First-principles data

1. 3C-SiC (space group F-43m), vacancy of C, 3C polytype, charge +1, spin 1/2, about Cs symmetry, nucleus: C with 4 Si at 1.86 to 1.90 Å, 3.57 Å from the atom with the most spin, mean of 4 alike: PBEsol on HSE06 geometries (remark: not a gapped ground state in this method) isotropic ¹³C hyperfine coupling constant 8.57 MHz, dipolar part of the ¹³C hyperfine interaction, (A∥ − A_iso)/2 1.22 MHz, spin-up minus spin-down electron count in the atom's Voronoi cell 0.014 electrons